optB88-vdW run on AlZn (P4/nmm), (100) slab, film 12.7 angstroms in thickness finished: density of states within about 0.2 eV of the Fermi level = 0.342 states/eV per atom
LDA run on ordered Zr0.5Ti0.5C (R-3m), (11-20) slab, film 6.4 angstroms in thickness finished: density of states within about 0.2 eV of the Fermi level = 0.212 states/eV per atom